dibarium germanate (Ba2GeO4) (space group P2_1/c, #14) by r2SCAN with HSE06 band edges → p-type doping limit above the VBM 1.11 eV
Ag2Cd3P10 (space group R3m) by r2SCAN with HSE06 band edges → p-type doping limit above the VBM 0.50 eV, n-type doping limit below the CBM 0.44 eV
AgAlP2S6 (space group Fdd2, #43) by r2SCAN with HSE06 band edges → p-type doping limit above the VBM 0.54 eV, n-type doping limit below the CBM 1.68 eV
Cd4TeSe3 (space group R3m, #160) by r2SCAN+rVV10 with HSE06 band edges → p-type doping limit above the VBM -0.41 eV, n-type doping limit below the CBM -0.75 eV